Calculated properties

## near-interfacial V_O in an amorphous HfO₂/SiO₂ bilayer, both layers amorphous, 1.5 Å into the amorphous SiO2 from interface 1
HISS results
remark: one site in one model; shallow levels aren't counted
energetically favored charge state with the Fermi level at the top of the valence band of amorphous HfO₂: 2 e
stable charge state at the CBM of amorphous HfO₂: 0.00 e

## decomposition of surface-bound CH₃CH₂OH to surface-bound CH₃CH₂O and H on Mo(110) with 2.7 coadsorbed CH₂CHCH₂ per nm², 1.12 nm² cell
harmonic transition-state theory on rev-vdW-DF2 results
remark: this method missed its lab check on clean surfaces' barriers; any barrier to entering the layer is left out
log10(reaction probability per collision from the gas) at 300 °C, site blocking by the layer ignored: 0.0

## rutile TiO₂ codoped with 1 Y_Ti and 1 P_Ti per 16 f.u., lowest arrangement found, stress-free, space group P1, the ideal rutile cell's axes a ≤ b, single domain at 0 K and fixed strain
r2SCAN+rVV10 with PBEsol's Born charges and ε∞ results
remark: this method missed its lab check; the rutile cell can't hold a distortion that may lower it; the cell is polar, so this may be a frozen ferroelectric's response; undoped rutile TiO2 comes out much too soft
min. principal dielectric constant (static): 104
median eigenvalue of the static permittivity tensor ε_s: 135
maximum principal static relative permittivity: 223

## W((CH3)3CN)2(N(CH3)2)2 adsorbed on Si-terminated tetragonal WSi2(112)
rev-vdW-DF2 results
d(W_ads–Si_surf), shortest: 2.80 angstrom
longest C-C bond length in the adsorbate: 1.54 angstrom

## Si(SiH₃)₃-Br + HF₂⁻ (Si-Br cleavage in water, cluster model of halogen-etched Si), 4 further explicit waters, etchant at 1 mol/L, associative path
LC-ωPBE-D3(BJ)/SMD//B3LYP-D4 results
remark: this method missed its lab check; the change with temperature is unreliable; rough, as its top isn't a saddle
log10 of the per-bond transition state theory rate in s⁻¹ at 80 °C in 1 M etchant: 7.9

## clean copper (100) surface, ordered monolayer of the alcohol C8H18O (R-OH → RO* + ½ H2, R = octyl), 3.94 molecules per nm², 1 per cell
rev-vdW-DF2 results
remark: this kind of calculation missed its lab check
molecular layer thickness, taken as the vertical distance from the uncoated surface's top atom to the layer's top atom, H not counted: 9.0 angstrom

## a shorted capacitor of wurtzite Al0.67Sc0.33N (0001) between Ti-ended TiN(111) electrodes, 8 cation planes thick, ordered alloy with zigzag chains of the rarer cation, rock-salt TiN strained to fit the film, abrupt single-domain model, with 1/3 N removed and 1/3 O added for each outermost cation at its top interface, at the bottom electrode
LDA on r2SCAN+rVV10 geometries results
remark: the same calculation in r2SCAN+rVV10 missed its lab check; the electrode is strained by up to 5.6%; a band edge may be pinned at the Fermi level; includes any change in the interface's bonding
electron barrier with polarization pointing away from the electrode minus that with it pointing toward the electrode: -1.02 eV

## amorphous In-Zn mixed oxide with a molar In-to-Zn ratio of 2:1, O atom (bonded to 2 In and 1 Zn; 3.12 Å from the defect) at two interstitial H from a split H2 (charge 0; as one H on metal and a hydroxyl; the metals nearest to either H are Zn at 1.7 Å, In at 2.1 Å, In at 2.6 Å, In at 2.8 Å and In at 2.9 Å)
r²SCAN results
remark: not checked against measurements; a learned potential made the glass; with the core hole its sign may differ
initial-state oxygen 1s core-electron binding energy minus its mean value in the film without defects: 0.23 eV
initial-state chemical shift of the O 1s XPS binding energy from the same atom's defect-free value: 0.12 eV

## vacancy-compensated Sr-doped Pca2₁ HfO₂, Sr on 6.25% of cation sites and vacancies on 3.12% of O sites, (001) film at 0% biaxial strain, one quasi-random Hf30Sr2O62 cell, uniform polarization reversal with oxygen crossing the cation planes, through Pbcm
PBEsol results
remark: the same calculation in r2SCAN+rVV10 missed its lab check; real films switch at far lower fields
intrinsic coercive field for forward switching, from the steepest slope of the energy path: 18.5 MV/cm
backward intrinsic coercive field (maximum-slope estimate from the switching path): 18.5 MV/cm

## gallium aluminum phosphide (Ga₃AlP₄) (#215), Ag_Al defect, an ordered alloy
r²SCAN results
remark: the spin is unsure
unpaired-electron count n_unp at a net charge of +1: 3
unpaired-electron count n_unp at a net charge of -1: 1
unpaired-electron count n_unp at a net charge of -2: 0.0
m_loc(Ag), q = +1, PAW-sphere projection: 0.34 μ_B

## amorphous Ga-Zn mixed oxide with a molar Ga-to-Zn ratio of 1:1, O atom (neighbours Ga at 1.87 Å (which has 4 O), Ga at 1.93 Å (3 O), Zn at 2.10 Å (4 O); 2.94 Å from the defect) at an O vacancy (charge 0; the missing O was bonded to 2 Ga and 1 Zn; nearest metals Ga at 1.2 Å, Ga at 1.6 Å, Zn at 2.1 Å, Zn at 2.8 Å and Ga at 3.2 Å), 1 eV broadening, energy scale calibrated to ZnO's measured peak
LAK with a full core hole on r2SCAN geometries results
remark: such values missed their lab check; a learned potential made the glass
oxygen K-edge XAS onset (0.25 Mb cross-section threshold): 532.21 eV
O K-edge absorption centroid position in the 528–548 eV window: 538.43 eV
photon energy of the 1st of 2 absorption maxima at the oxygen K edge: 534.7 eV
E_peak (O K-edge XAS, 2nd of 2 peaks): 537.7 eV

## IM2 in H2O-driven scission of the Si–O bond of the SiO₂ model cluster SiF₃–OSi(OH)₃ in water, no further explicit waters, etchant at 1 mol/L, associative path; at this point: adduct
B3LYP-D4/C-PCM results
Si–O distance to the leaving group: 1.991 angstrom

## gallium nitride (GaN), Fe_Ga-V_N pair, net spin 5 μB at charge +1 and 4 μB at charge 0
HSE06 results
remark: from an extrapolated curve; such barriers missed their lab check, and real ones can be far lower
classical electron capture barrier at charge +1 from the configuration coordinate diagram: 0.75 eV

## Si dangling bond (backed by three C) with added NH2 near the interface of nitrided SiO2 on the polar faces of 4H-SiC, 0.7 Å into the 4H-SiC from interface 1, the Si face, (0001), of 4H-SiC against nitrided SiO2
TASK results
remark: one site in one model; one charge is only metastable; a lower structure may be missing; the passivant also bonds to other atoms; its rebonding leaves an atom further out short of a bond; its depth differs with its charge; the same calculation in HSE06 missed its lab check
ε(+2/0) − E_VBM, 4H-SiC: -1.14 eV
ε(+1/0) − E_VBM, 4H-SiC: -3.64 eV

## reaction Ti(CH3)Cl3* → Ti(CH2)Cl3* + H* on Al-terminated γ-TiAl(110) precovered with 3.7 CH3CH(CH2)CH3 per nm², 1.37 nm² cell
rev-vdW-DF2 results
remark: this method missed its lab check on clean surfaces' barriers; the barrier may be too high, as the path starts above the reactants' lowest state; the surface itself rearranges; the layer rearranges into a higher form than its reference, and a lower one may exist; may include a further rebuilding of the surface; any barrier to entering the layer is left out
transition-state level on the energy profile, with the gas-phase reactant as zero: 0.10 eV

## Ni2Al3 (P-3m1), free-standing 0.42 nm diameter [0001] nanowire, 5 atoms per repeat, as Al3Ni2
PBEsol on rescaled r2SCAN geometries results
remark: this method missed its lab check on elements' work functions; run without spin, though it may be magnetic
WF: 4.05 eV